[DFT-PBEsol] GaO₃Sc (space group P6₃/mmc), (10-10) face, 11.4 Å film: theoretical smallest direct gap = 1.909 eV
[PET-OMat-S (machine-learned potential)] Al₂In₃Ti₃ (space group P-62m), (10-10) face, 6.4 Å film: surface energy = 1.2 J/m²
[DFT-PBEsol] Mg₃RuSc₄ (space group P4/mmm): volume = 21 Å³ per atom
[DFT-PBEsol] Al₈IrTi₂ (space group P4/mmm): density of states within about 0.4 eV of the Fermi level = 0.474 states/eV per atom
[MACE-MPA-0 (machine-learned potential)] Ag4Co3IrTe8 (space group R-3m): bulk modulus = 59 GPa
[PBEsol+SOC] YURh4B4C2 (space group Cmmm): theoretical band gap = 0.0 eV
[DFT-HSE06] Hf6Zr2N (space group Fm-3m), (111) surface, 20.6 Å film: work function = 4.7 eV
[DFT-PBEsol] AsSnTe₃, substitutional P on the As site (PAs) in a sheet, 1 in 7: work function = 4.9 eV
[MS-B86bl] Co₂Si₂Y (space group I4/mmm), (100) face, 7.7 Å film (remark: doubtful: it includes the strain energy of another functional's geometry): surface energy = 2.3 J/m²
[DFT-HSE06] Ir3Ga2Al (space group P4/mmm): density of states within about 0.2 eV of the Fermi level = 0.199 states/eV per atom
[MS-PBEl] BaCuSn₂ (space group Cmcm), (001) face, 9.2 Å film: work function = 3.5 eV
[DFT-HSE06] W2AgCuAl8 (space group P312), Ta substituting for W (next to 9 Al and 3 Cu), 1 in 6: substitution energy = -0.3 eV
[r²SCAN+D3(BJ)] hexagonal Sb₂Te, substitutional P on the Te site (PTe) (6-fold site), 1 in 12: density of states within about 0.4 eV of the Fermi level = 0.158 states/eV per atom
[DFT-PBEsol] AsBr₆Fr₂Na (space group Fm-3m), (110) face, 11.7 Å film: surface energy = 0.1 J/m²
[DFT-PBEsol] pyrite-type GeN2 (space group Pa-3), Br substituting for Ge, 1 in 8: substitution energy = 7.4 eV
[DFT-PBEsol] Ba2Pd4Zn3Ga (space group P-4m2): density of states within about 0.4 eV of the Fermi level = 0.437 states/eV per atom